Compound & Symmetry & Case & Theory & Remark & Result \\
\hline
Bi$_2$Sb$_2$SeTe$_5$ & C2/m & neutral antimony monovacancy ($\mathrm{V_{Sb}}$), 40 atoms per supercell & PBEsol+D3(BJ) & doubtful & net spin magnetization integrated over the cell 0.239 μ_B; highest spin magnetic moment among all atomic sites 0.029 μ_B \\
PtSnHfS$_6$ & - & bismuth dopant on a platinum site ($\mathrm{Bi_{Pt}}$) in a sheet, substituted fraction x = 1/4 & HSE12 & doubtful & net spin magnetization integrated over the cell 1 μ_B \\
hexagonal InGaO3 & P63/mmc & Re substituting for Ga, 12.5% Re & TASK & doubtful & net spin magnetization integrated over the cell 4 μ_B; highest spin magnetic moment among all atomic sites 3.440 μ_B \\
In$_4$TlI$_5$ & Immm & neutral iodine monovacancy ($\mathrm{V_{I}}$) (site 1 of 3), 30 atoms per supercell & r2SCAN & - & net spin magnetization integrated over the cell 1 μ_B; highest spin magnetic moment among all atomic sites 0.072 μ_B \\
PtCoIr$_2$ & R3m & neutral cobalt monovacancy ($\mathrm{V_{Co}}$), 36 atoms per supercell & r2SCAN & doubtful & net spin magnetization integrated over the cell 16.16 μ_B \\
Al$_2$GaAs$_3$ & Pm & neutral arsenic monovacancy ($\mathrm{V_{As}}$) (site 1 of 6), 24 atoms per supercell & optB88-vdW & doubtful & net spin magnetization integrated over the cell 0.002 μ_B; highest spin magnetic moment among all atomic sites 0.000 μ_B \\
HfSnO4 & I-4m2 & neutral Sn vacancy, 30-atom cell & PBEsol & - & net spin magnetization integrated over the cell 4 μ_B; highest spin magnetic moment among all atomic sites 0.547 μ_B \\
Nb$_4$Ba$_5$O$_{15}$ & P$\bar{3}$m1 & hafnium dopant on a niobium site ($\mathrm{Hf_{Nb}}$) (3-fold site), substituted fraction x = 1/4 & r2SCAN & - & net spin magnetization integrated over the cell 1.001 μ_B; highest spin magnetic moment among all atomic sites 0.274 μ_B \\